ZnIn2SnN4 (I-4), +4.5% shear strain between [100] and [001] / r2SCAN+rVV10 / calculated band gap: 0.00 eV